Calculated properties

Within r2SCAN, the a-SiO2/a-HfO2 interface with C–Ga oxide interlayer (cation ratio 50:50) (remark: a learned potential made the glass) is found to have a Vt shift of -0.178 V, a thickness increase of 2.95 Å and an energy per cation relative to the crystalline oxide of 0.204 eV.
Within r2SCAN, the a-SiO2/a-HfO2 interface with Y–Be oxide interlayer (cation ratio 75:25) (remark: a learned potential made the glass) is found to have a Vt shift of -0.299 V, a thickness increase of 2.18 Å and an energy per cation relative to the crystalline oxide of 0.053 eV.
the a-SiO2/a-HfO2 interface with Zr–Li oxide interlayer (cation ratio 75:25) was studied in r2SCAN (remark: a learned potential made the glass), where its Vt shift equals -0.422 V, its thickness increase equals 2.25 Å and its energy per cation relative to the crystalline oxide equals 0.112 eV.